Q: What does DFT-LDA give for InAlO3 [P63/mmc]?
A: The electron effective mass m* is 0.28 m0.